crystal & symmetry & method & V/N [Å3/atom] \\
\hline
MnNbO$_{4}$ & P2/c, monoclinic & r2SCAN+U & 11.0 \\
CrMnRu & Imma, orthorhombic & r²SCAN & 12.2 \\
ScNiRuSi$_{2}$ & I$\bar{4}$m2, tetragonal & r²SCAN & 14.6 \\
K$_{2}$SbCl$_{5}$ & P2$_{1}$/c, monoclinic & r2SCAN+rVV10 & 27.9 \\
RbCuGaF$_{6}$ & C2, monoclinic & r²SCAN & 16.2 \\
ScV$_{4}$Ru$_{5}$ & P4/mmm, tetragonal & r²SCAN & 13.9 \\
CaNi$_{2}$(PO$_{4}$)$_{2}$ & R$\bar{3}$, rhombohedral & r2SCAN+U & 10.6 \\
U₃FeNa₄N₈ & C2/m & r²SCAN & 14.1 \\
Sr$_{4}$In$_{3}$Ge & Pmm2, orthorhombic & r²SCAN & 34.3 \\
Y$_{4}$GaSeS$_{2}$ & P2/m, monoclinic & r²SCAN & 23.1 \\
Li3Mg2WO6 & C2/m & r2SCAN+U & 9.3 \\
TlZnInBr$_{4}$ & P2$_{1}$/m, monoclinic & r2SCAN+rVV10 & 31.5 \\
ZrNb$_{2}$Mo & Immm, orthorhombic & r²SCAN & 18.4 \\
Ni$_{20}$Zn$_{3}$P$_{6}$ & Fm$\bar{3}$m, cubic & r²SCAN & 11.2 \\
Sr6Mg7 & R-3m & r²SCAN & 35.9 \\
NaPtIrO$_{4}$ & Imma, orthorhombic & r²SCAN & 12.7 \\
Gd$_{5}$C$_{2}$Cl$_{9}$ & P2$_{1}$/c, monoclinic & r2SCAN+rVV10 & 25.4 \\
C13H8F2N4S & C2/c & r2SCAN+rVV10 & 11.0 \\
Tl$_{2}$CrPu$_{3}$O$_{12}$ & C2/m, monoclinic & r2SCAN+U & 15.5 \\
K4BeO3 & P-1 & r²SCAN & 17.7 \\
Chevrel-phase TlMo$_{6}$Se$_{8}$ & - & r²SCAN & 22.2 \\
Eu$_{3}$IrO$_{7}$ & Cmcm, orthorhombic & r²SCAN & 13.3 \\
SrCeTi$_{2}$O$_{6}$ & I$\bar{4}$2m, tetragonal & r2SCAN+U & 12.0 \\
C14H11NO2 & P-1 & r2SCAN+rVV10 & 8.7 \\
Ag$_{5}$ZnGa$_{6}$ & C2/m, monoclinic & r²SCAN & 16.9 \\
Y$_{5}$Rh$_{4}$In & P4/mmm, tetragonal & r²SCAN & 21.3 \\
NbNiCuZn & F$\bar{4}$3m, cubic & r²SCAN & 13.2 \\
Rb2CuPS4 & Fddd & r2SCAN+rVV10 & 26.3 \\
K$_{2}$Eu(CO$_{3}$)$_{2}$ & R$\bar{3}$m, rhombohedral & r²SCAN & 14.8 \\
Y2Ni4GeSb3 & P-4m2 & r²SCAN & 18.2 \\
Ta$_{2}$RuPtSn$_{2}$ & I$\bar{4}$2d, tetragonal & r²SCAN & 19.9 \\
Cs$_{2}$AgAsSe$_{4}$ & P$\bar{1}$, triclinic & r2SCAN+rVV10 & 33.0 \\